DFT results

[r2SCAN] Zn_i point defect near the interface of a-Al2O3 on a-InGaZn4O7, 6.9 Å into the amorphous InGaZn4O7 from interface 2, bonded to 4 O at charge +2 (remark: one site in one model; shallow levels aren't counted; includes a wider rearrangement of the stack; the defect moves or rebonds away from this site): stable charge state q for any E_F in the a-InGaZn4O7 gap = 2 e